Computed values

According to rigid-ion Morse (force field), Zn₂MgO₃ (#44) has a total energy minus that of the C2 configuration in which 56% of pairs are unlike of -0.250 meV/atom.